First-principles data

LDA run on Sb2SeTe2, sheet, +0.75% biaxial strain in its plane (remark: doubtful) finished: ionization potential = 5.62 eV